Computed values

PET-OMAD-S (machine-learned potential) predicts that tetragonal Zr2InGa2 [#127] has a C44 of 86.65 GPa and a Poisson's ratio (Hill) of 0.270.
r²SCAN gives a Mg substitutional on Tl in orthorhombic TlGeI3 [#62] (1 in 8) a substitution energy of 0.57 eV.